Relaxed structures from a DFT study of interstitial Cu at the Σ3 (111)[1-10] symmetric tilt grain boundary in rock-salt TiN

They can include metastable forms and reference structures, such as a clean host or a free molecule. Learned potentials proposed many of the starting structures, and made any amorphous part.

A periodic cell (CuN90Ti90), relaxed in r2SCAN with the first 27 atoms held:
181
Lattice="8.9778 0 0 4.4889 7.775 0 0 0 24.6156" pbc="T T T"
Ti 3.741 2.16 0
Ti 6.733 2.16 0
Ti 9.726 2.16 0
Ti 5.237 4.751 0
Ti 8.23 4.751 0
Ti 11.222 4.751 0
Ti 6.733 7.343 0
Ti 9.726 7.343 0
Ti 12.719 7.343 0
N 0.748 0.432 1.294
N 3.741 0.432 1.294
N 6.733 0.432 1.294
N 2.244 3.024 1.294
N 5.237 3.024 1.294
N 8.23 3.024 1.294
N 3.741 5.615 1.294
N 6.733 5.615 1.294
N 9.726 5.615 1.294
N 0.748 0.432 23.321
N 3.741 0.432 23.321
N 6.733 0.432 23.321
N 2.244 3.024 23.321
N 5.237 3.024 23.321
N 8.23 3.024 23.321
N 3.741 5.615 23.321
N 6.733 5.615 23.321
N 9.726 5.615 23.321
Ti 2.244 1.296 2.471
Ti 5.237 1.3 2.462
Ti 8.229 1.296 2.47
Ti 3.742 3.888 2.479
Ti 6.732 3.888 2.48
Ti 9.726 3.887 2.47
Ti 5.237 6.478 2.482
Ti 8.226 6.477 2.462
Ti 11.225 6.478 2.462
N 3.754 2.156 3.684
N 6.721 2.155 3.684
N 9.726 2.159 3.672
N 5.237 4.751 3.689
N 8.226 4.764 3.684
N 11.226 4.764 3.684
N 6.743 7.333 3.684
N 9.726 7.343 3.687
N 12.709 7.334 3.684
Ti 0.748 0.408 4.89
Ti 3.731 0.436 4.937
Ti 6.744 0.437 4.937
Ti 2.265 3.034 4.89
Ti 5.237 3.035 4.926
Ti 8.211 3.033 4.89
Ti 3.752 5.608 4.926
Ti 6.723 5.609 4.926
Ti 9.726 5.602 4.938
N 2.275 1.278 6.106
N 5.238 1.284 6.136
N 8.2 1.278 6.107
N 3.74 3.886 6.143
N 6.735 3.885 6.143
N 9.726 3.921 6.106
N 5.237 6.479 6.143
N 8.239 6.483 6.136
N 11.214 6.483 6.137
Ti 9.727 2.16 6.988
Ti 3.772 2.169 7.359
Ti 6.702 2.168 7.36
Ti 5.238 4.75 7.376
Ti 8.207 4.774 7.358
Ti 11.247 4.771 7.357
Ti 6.74 7.31 7.359
Ti 9.726 7.342 7.411
Ti 12.713 7.31 7.359
N 0.749 0.336 8.587
N 3.753 0.424 8.6
N 6.723 0.424 8.6
N 5.238 3.02 8.62
N 2.326 3.069 8.584
N 8.149 3.069 8.583
N 3.74 5.614 8.62
N 6.735 5.614 8.62
N 9.727 5.626 8.599
Cu 9.725 2.159 9.173
Ti 5.238 1.288 9.834
Ti 3.771 3.902 9.832
Ti 6.705 3.902 9.832
Ti 5.239 6.443 9.834
Ti 8.235 6.479 9.834
Ti 11.218 6.48 9.834
Ti 2.52 1.132 10
Ti 7.955 1.132 10.003
Ti 9.727 4.206 10
N 3.779 2.17 11.09
N 6.695 2.17 11.091
N 9.727 2.156 11.107
N 5.237 4.748 11.068
N 8.199 4.775 11.091
N 11.254 4.775 11.091
N 6.741 7.3 11.092
N 9.726 7.34 11.067
N 12.712 7.299 11.092
Ti 0.748 0.436 12.382
Ti 3.759 0.417 12.399
Ti 6.716 0.417 12.4
Ti 2.236 3.015 12.382
Ti 5.237 3.014 12.353
Ti 8.237 3.016 12.382
Ti 3.737 5.614 12.353
Ti 6.738 5.614 12.353
Ti 9.726 5.632 12.4
N 3.741 2.158 13.663
N 6.734 2.158 13.663
N 9.726 2.157 13.661
N 5.237 4.748 13.657
N 8.229 4.747 13.663
N 11.223 4.747 13.663
N 6.732 7.34 13.663
N 9.726 7.34 13.657
N 12.72 7.34 13.663
Ti 2.247 1.292 14.839
Ti 5.237 1.297 14.848
Ti 8.227 1.292 14.839
Ti 3.741 3.885 14.832
Ti 6.733 3.885 14.832
Ti 9.726 3.887 14.839
Ti 5.237 6.475 14.833
Ti 8.226 6.474 14.848
Ti 11.227 6.474 14.848
N 0.748 0.43 16.055
N 3.739 0.431 16.058
N 6.735 0.431 16.058
N 2.244 3.021 16.055
N 5.237 3.023 16.056
N 8.23 3.021 16.055
N 3.743 5.612 16.057
N 6.731 5.612 16.056
N 9.726 5.611 16.058
Ti 3.741 2.158 17.29
Ti 6.733 2.158 17.29
Ti 9.726 2.158 17.293
Ti 5.237 4.75 17.285
Ti 8.229 4.75 17.29
Ti 11.222 4.75 17.29
Ti 6.734 7.341 17.29
Ti 9.726 7.342 17.288
Ti 12.719 7.341 17.29
N 2.245 1.294 18.492
N 5.237 1.294 18.493
N 8.23 1.294 18.492
N 3.741 3.886 18.492
N 6.733 3.886 18.492
N 9.726 3.886 18.492
N 5.237 6.477 18.492
N 8.23 6.478 18.493
N 11.222 6.478 18.493
Ti 0.748 0.431 19.697
Ti 3.74 0.431 19.696
Ti 6.734 0.431 19.696
Ti 2.244 3.022 19.696
Ti 5.237 3.023 19.696
Ti 8.23 3.022 19.696
Ti 3.742 5.614 19.696
Ti 6.733 5.613 19.696
Ti 9.726 5.613 19.696
N 3.741 2.159 20.93
N 6.733 2.159 20.93
N 9.726 2.159 20.929
N 5.237 4.751 20.931
N 8.23 4.751 20.93
N 11.223 4.751 20.93
N 6.734 7.342 20.93
N 9.726 7.342 20.93
N 12.719 7.342 20.93
Ti 2.244 1.296 22.144
Ti 5.237 1.296 22.144
Ti 8.23 1.296 22.145
Ti 3.741 3.887 22.145
Ti 6.734 3.888 22.146
Ti 9.726 3.887 22.144
Ti 5.237 6.479 22.145
Ti 8.229 6.479 22.144
Ti 11.223 6.479 22.144

A periodic cell (CuN90Ti90), relaxed in r2SCAN with the first 27 atoms held:
181
Lattice="8.9778 0 0 4.4889 7.775 0 0 0 24.6156" pbc="T T T"
Ti 3.741 2.16 0
Ti 6.733 2.16 0
Ti 9.726 2.16 0
Ti 5.237 4.751 0
Ti 8.23 4.751 0
Ti 11.222 4.751 0
Ti 6.733 7.343 0
Ti 9.726 7.343 0
Ti 12.719 7.343 0
N 0.748 0.432 1.294
N 3.741 0.432 1.294
N 6.733 0.432 1.294
N 2.244 3.024 1.294
N 5.237 3.024 1.294
N 8.23 3.024 1.294
N 3.741 5.615 1.294
N 6.733 5.615 1.294
N 9.726 5.615 1.294
N 0.748 0.432 23.321
N 3.741 0.432 23.321
N 6.733 0.432 23.321
N 2.244 3.024 23.321
N 5.237 3.024 23.321
N 8.23 3.024 23.321
N 3.741 5.615 23.321
N 6.733 5.615 23.321
N 9.726 5.615 23.321
Ti 2.244 1.296 2.465
Ti 5.237 1.296 2.466
Ti 8.229 1.296 2.468
Ti 3.74 3.889 2.466
Ti 6.733 3.888 2.468
Ti 9.726 3.887 2.468
Ti 5.237 6.478 2.466
Ti 8.229 6.48 2.465
Ti 11.222 6.479 2.466
N 3.741 2.159 3.683
N 6.734 2.159 3.684
N 9.726 2.159 3.684
N 5.237 4.751 3.684
N 8.229 4.75 3.684
N 11.223 4.751 3.684
N 6.734 7.342 3.683
N 9.726 7.342 3.683
N 12.718 7.342 3.684
Ti 0.748 0.43 4.919
Ti 3.741 0.43 4.921
Ti 6.734 0.43 4.919
Ti 2.244 3.022 4.919
Ti 5.238 3.022 4.919
Ti 8.23 3.022 4.926
Ti 3.74 5.613 4.92
Ti 6.733 5.613 4.919
Ti 9.727 5.613 4.918
N 2.245 1.294 6.122
N 5.237 1.294 6.122
N 8.23 1.296 6.122
N 3.741 3.884 6.121
N 6.736 3.885 6.122
N 9.725 3.885 6.122
N 5.239 6.478 6.121
N 8.23 6.478 6.122
N 11.221 6.478 6.121
Ti 3.741 2.156 7.322
Ti 6.73 2.156 7.322
Ti 9.73 2.156 7.322
Ti 5.242 4.748 7.317
Ti 11.219 4.748 7.317
Ti 8.23 4.753 7.322
Ti 6.735 7.342 7.321
Ti 9.725 7.342 7.321
Ti 12.719 7.345 7.317
N 3.741 5.612 8.541
N 0.751 0.436 8.557
N 3.741 0.429 8.561
N 6.732 0.435 8.557
N 2.24 3.015 8.557
N 5.243 3.016 8.557
N 8.23 3.021 8.565
N 6.741 5.61 8.557
N 9.72 5.611 8.557
Ti 2.249 1.29 9.791
Ti 5.234 1.289 9.791
Ti 8.231 1.287 9.794
Ti 3.742 3.864 9.752
Ti 6.73 3.886 9.795
Ti 9.731 3.886 9.794
Ti 5.255 6.486 9.753
Ti 8.231 6.48 9.79
Ti 11.206 6.486 9.753
N 5.253 4.739 10.931
N 11.208 4.739 10.931
N 12.719 7.356 10.932
N 3.741 2.154 10.961
N 6.736 2.157 10.972
N 9.724 2.158 10.972
N 8.23 4.745 10.972
N 6.736 7.34 10.962
N 9.725 7.34 10.963
Ti 3.742 5.61 11.97
Ti 0.747 0.441 12.25
Ti 3.741 0.428 12.28
Ti 6.737 0.441 12.25
Ti 2.233 3.014 12.251
Ti 5.25 3.015 12.25
Ti 8.23 3.02 12.276
Ti 6.744 5.603 12.251
Ti 9.717 5.603 12.251
N 3.742 2.119 13.544
N 6.767 7.36 13.545
N 9.694 7.359 13.545
N 6.734 2.158 13.582
N 9.726 2.158 13.582
N 5.316 4.703 13.556
N 8.23 4.749 13.581
N 11.144 4.703 13.555
N 12.72 7.434 13.558
Cu 3.74 5.614 14.186
Ti 2.238 1.299 14.797
Ti 5.244 1.298 14.797
Ti 8.23 1.307 14.773
Ti 6.744 3.881 14.771
Ti 9.716 3.881 14.772
Ti 8.23 6.47 14.796
Ti 3.741 3.541 14.905
Ti 5.535 6.652 14.906
Ti 10.925 6.652 14.909
N 3.741 0.431 16.039
N 8.23 3.023 16.031
N 0.748 0.465 16.055
N 6.734 0.465 16.055
N 2.216 3.006 16.054
N 5.266 3.007 16.054
N 3.741 5.615 16.117
N 6.762 5.598 16.053
N 9.697 5.598 16.054
Ti 6.718 2.149 17.246
Ti 9.741 2.151 17.245
Ti 8.23 4.768 17.246
Ti 3.741 2.15 17.293
Ti 5.24 4.749 17.293
Ti 11.218 4.748 17.294
Ti 6.741 7.347 17.292
Ti 9.718 7.347 17.291
Ti 12.718 7.348 17.294
N 2.241 1.297 18.5
N 5.241 1.297 18.5
N 8.23 1.305 18.484
N 3.741 3.881 18.482
N 6.741 3.883 18.484
N 9.718 3.882 18.484
N 5.242 6.482 18.482
N 8.23 6.475 18.501
N 11.217 6.482 18.482
Ti 0.744 0.428 19.704
Ti 3.742 0.432 19.691
Ti 6.737 0.427 19.704
Ti 2.247 3.028 19.704
Ti 5.235 3.029 19.704
Ti 8.231 3.023 19.693
Ti 3.742 5.614 19.678
Ti 6.727 5.613 19.704
Ti 9.732 5.614 19.704
N 3.741 2.154 20.927
N 6.734 2.16 20.926
N 9.726 2.16 20.926
N 5.237 4.752 20.929
N 8.23 4.752 20.926
N 11.223 4.752 20.929
N 6.739 7.346 20.927
N 9.721 7.346 20.927
N 12.718 7.342 20.928
Ti 2.242 1.297 22.14
Ti 5.239 1.296 22.14
Ti 8.23 1.302 22.141
Ti 3.741 3.889 22.137
Ti 6.739 3.885 22.139
Ti 9.721 3.884 22.139
Ti 5.236 6.478 22.137
Ti 8.23 6.477 22.14
Ti 11.224 6.479 22.138

A periodic cell (CuN90Ti90), relaxed in r2SCAN with the first 27 atoms held:
181
Lattice="8.9778 0 0 4.4889 7.775 0 0 0 24.6156" pbc="T T T"
Ti 3.741 2.16 0
Ti 6.733 2.16 0
Ti 9.726 2.16 0
Ti 5.237 4.751 0
Ti 8.23 4.751 0
Ti 11.222 4.751 0
Ti 6.733 7.343 0
Ti 9.726 7.343 0
Ti 12.719 7.343 0
N 0.748 0.432 1.294
N 3.741 0.432 1.294
N 6.733 0.432 1.294
N 2.244 3.024 1.294
N 5.237 3.024 1.294
N 8.23 3.024 1.294
N 3.741 5.615 1.294
N 6.733 5.615 1.294
N 9.726 5.615 1.294
N 0.748 0.432 23.321
N 3.741 0.432 23.321
N 6.733 0.432 23.321
N 2.244 3.024 23.321
N 5.237 3.024 23.321
N 8.23 3.024 23.321
N 3.741 5.615 23.321
N 6.733 5.615 23.321
N 9.726 5.615 23.321
Ti 2.243 1.294 2.474
Ti 5.237 1.296 2.477
Ti 8.23 1.294 2.474
Ti 3.741 3.889 2.474
Ti 6.732 3.889 2.474
Ti 9.726 3.888 2.473
Ti 5.237 6.479 2.483
Ti 8.228 6.479 2.474
Ti 11.224 6.479 2.474
N 3.739 2.16 3.688
N 6.735 2.16 3.688
N 9.726 2.162 3.691
N 8.232 4.749 3.691
N 11.22 4.749 3.691
N 5.237 4.751 3.689
N 6.733 7.343 3.689
N 9.726 7.341 3.688
N 12.718 7.343 3.688
Ti 0.748 0.43 4.915
Ti 3.735 0.428 4.917
Ti 6.739 0.428 4.917
Ti 2.244 3.022 4.922
Ti 5.237 3.029 4.917
Ti 8.23 3.023 4.922
Ti 3.74 5.615 4.915
Ti 6.733 5.614 4.916
Ti 9.726 5.614 4.923
N 2.232 1.292 6.124
N 5.237 1.294 6.11
N 8.242 1.292 6.123
N 3.737 3.898 6.124
N 6.737 3.898 6.124
N 9.726 3.886 6.135
N 5.237 6.478 6.131
N 8.221 6.468 6.123
N 11.231 6.468 6.123
Ti 3.717 2.172 7.307
Ti 6.758 2.172 7.307
Ti 9.726 7.313 7.306
Ti 9.726 2.157 7.351
Ti 5.237 4.742 7.36
Ti 8.229 4.75 7.351
Ti 11.223 4.75 7.352
Ti 6.74 7.345 7.36
Ti 12.713 7.344 7.36
N 3.704 0.408 8.537
N 6.771 0.408 8.536
N 5.237 3.065 8.536
N 0.749 0.424 8.584
N 2.243 3.022 8.585
N 8.232 3.023 8.585
N 3.746 5.616 8.584
N 6.729 5.616 8.584
N 9.726 5.611 8.585
Ti 5.238 1.294 9.398
Ti 2.221 1.308 9.814
Ti 8.254 1.308 9.814
Ti 3.718 3.9 9.814
Ti 6.757 3.898 9.813
Ti 9.726 3.885 9.814
Ti 8.231 6.45 9.814
Ti 11.222 6.45 9.814
Ti 5.237 6.477 9.83
N 3.67 2.199 10.96
N 6.803 2.198 10.961
N 9.726 2.16 11.026
N 8.232 4.748 11.026
N 11.22 4.748 11.026
N 5.237 4.774 11.025
N 6.711 7.327 11.025
N 9.726 7.259 10.963
N 12.741 7.327 11.026
Cu 5.237 1.293 11.585
Ti 0.749 0.439 12.343
Ti 2.238 3.023 12.335
Ti 8.236 3.023 12.336
Ti 3.73 5.605 12.344
Ti 6.744 5.606 12.343
Ti 9.726 5.604 12.336
Ti 3.507 0.291 12.441
Ti 6.968 0.292 12.44
Ti 5.237 3.292 12.441
N 3.714 2.173 13.643
N 6.761 2.173 13.642
N 9.726 2.168 13.644
N 8.239 4.742 13.644
N 11.213 4.743 13.644
N 9.726 7.307 13.643
N 5.237 4.81 13.7
N 6.68 7.309 13.7
N 12.772 7.309 13.7
Ti 5.238 1.292 14.745
Ti 2.24 1.315 14.846
Ti 8.234 1.315 14.847
Ti 3.719 3.878 14.847
Ti 6.754 3.878 14.847
Ti 9.726 3.884 14.822
Ti 8.245 6.461 14.847
Ti 11.206 6.461 14.848
Ti 5.237 6.476 14.861
N 3.747 0.433 16.04
N 6.727 0.433 16.04
N 5.237 3.014 16.04
N 0.748 0.437 16.069
N 2.24 3.024 16.056
N 8.234 3.024 16.056
N 3.734 5.609 16.069
N 6.74 5.609 16.069
N 9.726 5.608 16.057
Ti 3.747 2.155 17.282
Ti 6.727 2.154 17.283
Ti 9.726 2.161 17.29
Ti 8.232 4.749 17.29
Ti 11.22 4.748 17.29
Ti 5.237 4.752 17.299
Ti 6.731 7.34 17.298
Ti 9.726 7.349 17.282
Ti 12.72 7.341 17.298
N 2.246 1.296 18.491
N 5.237 1.294 18.49
N 8.228 1.296 18.491
N 3.74 3.884 18.491
N 6.734 3.883 18.491
N 9.726 3.886 18.497
N 5.237 6.478 18.496
N 8.232 6.478 18.491
N 11.22 6.478 18.491
Ti 0.749 0.43 19.692
Ti 3.744 0.432 19.694
Ti 6.731 0.432 19.694
Ti 2.246 3.021 19.698
Ti 5.237 3.019 19.694
Ti 8.228 3.021 19.698
Ti 3.742 5.614 19.692
Ti 6.733 5.614 19.693
Ti 9.726 5.615 19.698
N 3.742 2.159 20.93
N 6.733 2.159 20.93
N 9.726 2.158 20.93
N 5.237 4.75 20.929
N 8.229 4.751 20.93
N 11.223 4.751 20.93
N 6.734 7.343 20.929
N 9.726 7.343 20.93
N 12.718 7.343 20.929
Ti 2.244 1.296 22.147
Ti 5.237 1.296 22.145
Ti 8.23 1.297 22.147
Ti 3.74 3.887 22.146
Ti 6.734 3.887 22.146
Ti 9.726 3.888 22.147
Ti 5.237 6.479 22.149
Ti 8.23 6.479 22.147
Ti 11.222 6.479 22.147

A periodic cell (CuN90Ti90), relaxed in r2SCAN with the first 27 atoms held:
181
Lattice="8.9778 0 0 4.4889 7.775 0 0 0 24.6156" pbc="T T T"
Ti 3.741 2.16 0
Ti 6.733 2.16 0
Ti 9.726 2.16 0
Ti 5.237 4.751 0
Ti 8.23 4.751 0
Ti 11.222 4.751 0
Ti 6.733 7.343 0
Ti 9.726 7.343 0
Ti 12.719 7.343 0
N 0.748 0.432 1.294
N 3.741 0.432 1.294
N 6.733 0.432 1.294
N 2.244 3.024 1.294
N 5.237 3.024 1.294
N 8.23 3.024 1.294
N 3.741 5.615 1.294
N 6.733 5.615 1.294
N 9.726 5.615 1.294
N 0.748 0.432 23.321
N 3.741 0.432 23.321
N 6.733 0.432 23.321
N 2.244 3.024 23.321
N 5.237 3.024 23.321
N 8.23 3.024 23.321
N 3.741 5.615 23.321
N 6.733 5.615 23.321
N 9.726 5.615 23.321
Ti 2.244 1.296 2.471
Ti 5.237 1.296 2.472
Ti 8.229 1.295 2.473
Ti 3.741 3.887 2.471
Ti 6.734 3.888 2.472
Ti 9.724 3.889 2.473
Ti 5.235 6.479 2.473
Ti 8.23 6.478 2.471
Ti 11.224 6.48 2.472
N 3.74 2.16 3.681
N 6.733 2.16 3.686
N 9.726 2.16 3.686
N 5.237 4.751 3.685
N 8.229 4.751 3.683
N 11.223 4.751 3.686
N 6.733 7.344 3.685
N 9.726 7.344 3.685
N 12.719 7.343 3.684
Ti 0.744 0.43 4.913
Ti 3.74 0.437 4.914
Ti 6.737 0.429 4.913
Ti 2.249 3.02 4.913
Ti 5.233 3.021 4.913
Ti 8.23 3.026 4.911
Ti 3.741 5.62 4.913
Ti 6.737 5.613 4.911
Ti 9.723 5.613 4.911
N 2.243 1.295 6.12
N 5.239 1.295 6.12
N 8.23 1.294 6.118
N 3.741 3.889 6.12
N 6.736 3.889 6.119
N 9.723 3.889 6.12
N 5.236 6.48 6.118
N 8.23 6.476 6.119
N 11.223 6.48 6.118
Ti 3.741 2.161 7.339
Ti 6.734 2.159 7.322
Ti 9.725 2.158 7.322
Ti 5.237 4.752 7.322
Ti 8.229 4.752 7.341
Ti 11.223 4.753 7.322
Ti 6.733 7.342 7.322
Ti 9.727 7.341 7.322
Ti 12.719 7.342 7.353
N 8.23 3.014 8.545
N 6.725 5.62 8.545
N 9.735 5.62 8.545
N 0.744 0.429 8.556
N 3.741 0.421 8.552
N 6.739 0.429 8.555
N 2.235 3.029 8.552
N 5.246 3.029 8.551
N 3.741 5.62 8.555
Ti 2.23 1.286 9.745
Ti 5.252 1.288 9.744
Ti 3.742 3.905 9.744
Ti 6.748 3.896 9.745
Ti 9.711 3.897 9.746
Ti 8.23 6.462 9.747
Ti 8.23 1.303 9.795
Ti 5.243 6.476 9.793
Ti 11.216 6.475 9.794
N 3.742 2.16 10.776
N 6.769 2.154 10.962
N 9.69 2.153 10.961
N 5.25 4.785 10.962
N 8.23 4.751 10.962
N 11.21 4.785 10.961
N 6.711 7.315 10.962
N 9.749 7.315 10.961
N 12.719 7.342 11.009
Ti 3.741 0.005 12.245
Ti 1.875 3.236 12.243
Ti 5.606 3.235 12.243
Ti 0.747 0.428 12.306
Ti 6.735 0.428 12.305
Ti 8.229 3.053 12.308
Ti 3.741 5.617 12.306
Ti 6.761 5.598 12.307
Ti 9.699 5.599 12.308
Cu 3.74 2.16 12.56
N 6.766 2.167 13.623
N 9.693 2.167 13.623
N 5.26 4.775 13.623
N 8.23 4.75 13.638
N 11.199 4.775 13.623
N 6.724 7.311 13.624
N 9.736 7.309 13.623
N 12.719 7.342 13.609
N 3.741 2.158 14.267
Ti 2.157 1.245 14.829
Ti 5.325 1.243 14.823
Ti 8.23 1.306 14.813
Ti 6.738 3.89 14.85
Ti 3.74 3.987 14.825
Ti 5.247 6.473 14.815
Ti 8.229 6.471 14.849
Ti 11.212 6.472 14.816
Ti 9.721 3.89 14.85
N 0.737 0.425 16.067
N 3.74 0.379 16.093
N 6.742 0.426 16.067
N 2.199 3.049 16.093
N 5.283 3.049 16.093
N 8.229 3.017 16.055
N 3.74 5.625 16.067
N 6.728 5.617 16.056
N 9.731 5.617 16.055
Ti 3.741 2.161 17.267
Ti 6.744 2.162 17.303
Ti 9.714 2.163 17.304
Ti 5.245 4.76 17.303
Ti 8.23 4.752 17.27
Ti 11.213 4.759 17.304
Ti 6.73 7.33 17.303
Ti 9.728 7.331 17.304
Ti 12.719 7.343 17.276
N 2.244 1.295 18.489
N 5.237 1.295 18.488
N 8.229 1.294 18.504
N 3.74 3.887 18.488
N 6.734 3.888 18.496
N 9.725 3.888 18.497
N 5.236 6.479 18.504
N 8.229 6.477 18.497
N 11.223 6.48 18.504
Ti 0.745 0.429 19.699
Ti 3.741 0.44 19.698
Ti 6.736 0.43 19.699
Ti 2.252 3.019 19.699
Ti 5.229 3.017 19.699
Ti 8.23 3.032 19.705
Ti 3.74 5.617 19.699
Ti 6.741 5.61 19.706
Ti 9.718 5.609 19.706
N 3.741 2.159 20.933
N 6.733 2.159 20.932
N 9.726 2.159 20.932
N 5.237 4.752 20.932
N 8.23 4.751 20.937
N 11.222 4.751 20.932
N 6.733 7.343 20.932
N 9.726 7.343 20.932
N 12.718 7.343 20.934
Ti 2.247 1.297 22.146
Ti 5.235 1.298 22.146
Ti 8.229 1.295 22.149
Ti 3.741 3.885 22.146
Ti 6.735 3.889 22.145
Ti 9.725 3.889 22.145
Ti 5.235 6.48 22.15
Ti 8.229 6.477 22.145
Ti 11.224 6.481 22.149

A periodic cell (CuN90Ti90), relaxed in r2SCAN with the first 27 atoms held:
181
Lattice="8.9778 0 0 4.4889 7.775 0 0 0 24.6156" pbc="T T T"
Ti 3.741 2.16 0
Ti 6.733 2.16 0
Ti 9.726 2.16 0
Ti 5.237 4.751 0
Ti 8.23 4.751 0
Ti 11.222 4.751 0
Ti 6.733 7.343 0
Ti 9.726 7.343 0
Ti 12.719 7.343 0
N 0.748 0.432 1.294
N 3.741 0.432 1.294
N 6.733 0.432 1.294
N 2.244 3.024 1.294
N 5.237 3.024 1.294
N 8.23 3.024 1.294
N 3.741 5.615 1.294
N 6.733 5.615 1.294
N 9.726 5.615 1.294
N 0.748 0.432 23.321
N 3.741 0.432 23.321
N 6.733 0.432 23.321
N 2.244 3.024 23.321
N 5.237 3.024 23.321
N 8.23 3.024 23.321
N 3.741 5.615 23.321
N 6.733 5.615 23.321
N 9.726 5.615 23.321
Ti 2.238 1.301 2.47
Ti 5.236 1.296 2.457
Ti 8.236 1.301 2.469
Ti 3.732 3.89 2.47
Ti 6.741 3.89 2.47
Ti 9.725 3.887 2.5
Ti 5.237 6.479 2.473
Ti 8.231 6.471 2.47
Ti 11.22 6.471 2.47
N 3.748 2.154 3.692
N 6.726 2.155 3.692
N 9.726 2.152 3.693
N 5.237 4.745 3.676
N 8.223 4.755 3.693
N 11.229 4.755 3.693
N 6.739 7.346 3.676
N 12.713 7.345 3.676
N 9.726 7.352 3.692
Ti 0.748 0.42 4.894
Ti 3.727 0.423 4.948
Ti 6.747 0.422 4.947
Ti 2.235 3.028 4.904
Ti 5.236 3.038 4.949
Ti 8.239 3.028 4.904
Ti 3.75 5.62 4.896
Ti 6.723 5.62 4.895
Ti 9.726 5.603 4.904
N 2.272 1.276 6.121
N 5.237 1.295 6.133
N 8.202 1.276 6.122
N 3.771 3.871 6.122
N 6.704 3.871 6.122
N 9.726 3.886 6.124
N 5.237 6.478 6.135
N 8.228 6.511 6.121
N 11.224 6.512 6.121
Ti 9.727 1.832 7.255
Ti 7.948 4.914 7.254
Ti 11.504 4.914 7.253
Ti 3.772 2.14 7.391
Ti 6.701 2.14 7.393
Ti 5.237 4.744 7.384
Ti 6.738 7.344 7.384
Ti 12.714 7.344 7.384
Ti 9.725 7.379 7.39
Cu 9.726 3.885 8.084
N 3.732 0.425 8.63
N 6.742 0.424 8.63
N 5.237 3.031 8.63
N 0.748 0.408 8.653
N 2.324 2.975 8.671
N 8.151 2.975 8.672
N 3.759 5.623 8.652
N 6.714 5.624 8.652
N 9.725 5.705 8.67
Ti 5.238 1.293 9.836
Ti 5.238 6.476 9.832
Ti 2.276 1.27 9.879
Ti 8.198 1.272 9.88
Ti 3.777 3.867 9.877
Ti 6.698 3.868 9.878
Ti 8.227 6.515 9.878
Ti 11.224 6.516 9.878
Ti 9.725 3.884 10.285
N 9.726 2.111 11.104
N 3.742 2.156 11.065
N 6.731 2.156 11.065
N 5.236 4.758 11.071
N 8.191 4.771 11.104
N 11.26 4.771 11.103
N 6.724 7.336 11.071
N 9.725 7.342 11.065
N 12.726 7.335 11.07
Ti 0.747 0.424 12.36
Ti 3.743 0.429 12.362
Ti 6.73 0.429 12.362
Ti 2.265 3.007 12.404
Ti 5.237 3.016 12.362
Ti 8.207 3.007 12.404
Ti 3.742 5.613 12.359
Ti 6.731 5.613 12.359
Ti 9.726 5.636 12.404
N 3.744 2.155 13.655
N 6.73 2.155 13.655
N 9.726 2.161 13.673
N 5.237 4.747 13.653
N 8.233 4.747 13.674
N 11.218 4.747 13.673
N 6.735 7.341 13.654
N 9.725 7.344 13.656
N 12.716 7.341 13.654
Ti 2.244 1.287 14.847
Ti 5.237 1.292 14.837
Ti 8.229 1.287 14.847
Ti 3.745 3.888 14.846
Ti 6.727 3.888 14.846
Ti 5.237 6.476 14.833
Ti 8.223 6.479 14.847
Ti 11.227 6.48 14.847
Ti 9.725 3.885 14.858
N 0.748 0.429 16.055
N 3.74 0.43 16.057
N 6.732 0.43 16.057
N 2.245 3.021 16.056
N 5.237 3.021 16.057
N 8.228 3.021 16.057
N 3.741 5.614 16.056
N 6.732 5.613 16.056
N 9.726 5.614 16.057
Ti 3.74 2.158 17.288
Ti 6.733 2.158 17.288
Ti 9.726 2.159 17.291
Ti 8.229 4.75 17.291
Ti 11.221 4.749 17.291
Ti 5.237 4.753 17.288
Ti 6.73 7.34 17.288
Ti 9.726 7.342 17.288
Ti 12.72 7.34 17.287
N 2.245 1.294 18.493
N 5.237 1.294 18.494
N 8.229 1.294 18.493
N 3.741 3.886 18.494
N 6.732 3.886 18.494
N 9.726 3.886 18.494
N 5.237 6.478 18.495
N 8.229 6.479 18.494
N 11.222 6.478 18.494
Ti 0.748 0.43 19.696
Ti 3.741 0.431 19.698
Ti 6.733 0.431 19.698
Ti 2.244 3.022 19.698
Ti 5.237 3.021 19.698
Ti 8.23 3.023 19.698
Ti 3.741 5.614 19.697
Ti 6.733 5.614 19.697
Ti 9.726 5.613 19.698
N 3.74 2.159 20.93
N 6.734 2.159 20.93
N 9.726 2.159 20.929
N 5.237 4.751 20.93
N 8.229 4.751 20.929
N 11.223 4.751 20.929
N 6.733 7.342 20.93
N 9.726 7.342 20.93
N 12.719 7.342 20.93
Ti 2.244 1.297 22.145
Ti 5.237 1.296 22.143
Ti 8.23 1.297 22.145
Ti 3.74 3.887 22.145
Ti 6.735 3.887 22.145
Ti 9.726 3.888 22.144
Ti 5.237 6.479 22.148
Ti 8.23 6.478 22.145
Ti 11.222 6.478 22.145
